First-principles data

Compound	Symmetry	Case	Theory	Result	lab value
H6InGaN2F6	Cm	(001)-plane biaxial strain: +2%, cell clamped out of plane	PBEsol	effective mass of electrons 0.56 m_0	-
Pb2Sn2HgS5	Cm	+1.5% (001) biaxial strain	r²SCAN	volume per atom 26.3 Å³ per atom	-
HfV2SnS8	P2/m	FM ordering	rVV10	N(E) within ~0.4 eV of E_F 0.534 states/eV per atom; near-E_F spin polarization 67.83 %; max. atomic spin moment m_s 1.093 Bohr magnetons	-
magnesium sulphide (MgS)	P4_2/mnm	-	HSE06	D_calc 1.981 g/cm³; mean NN distance 2.430 Å; a-axis length 6.827 Å; lattice parameter c 4.055 Å; average Mg-site bond length (4 nearest neighbors) 2.449 Å	MgS (cubic, Fm-3m): density 2.68 g/cm³ (theoretical density)
Pb2Cd2SSe3	Cm	at p = 3 GPa	BEEF-vdW	directional harmonic mean hole mass ⟨1/m_h*⟩⁻¹ 0.468 m_0	-
CCl2F3I	Cmce	-	rVV10	directional harmonic mean hole mass ⟨1/m_h*⟩⁻¹ 1.294 m_0	-
Co2PtCu2	R-3m	-	PBEsol+DMFT	maximum dynamically screened moment of a d shell in the paramagnetic state 1.259 Bohr magnetons; largest instantaneous d-shell magnetic moment 1.754 Bohr magnetons; quasiparticle mass enhancement factor m*/m_b 3.374	-
AuRhO2	P6_3/mmc	-	LAK	volume per atom 13.5 Å³ per atom	-
B4NP2As	P3m1	at p = 10 GPa	PBEsol	volume per atom 10.2 Å³ per atom	-
MoCu3RuNi3	Cm	-	PBEsol	N(E) within ~0.4 eV of E_F 1.001 states/eV per atom; energy relative to the Pmm2 ordering -64.63 meV atom⁻¹	-
TiNb11	Cmmm	-	PBEsol	compression modulus 175 GPa	-
CoAl5	P4/mmm	with the lattice vectors of AgAl5	HSE06	calculated VBM–CBM gap 0.00 eV	-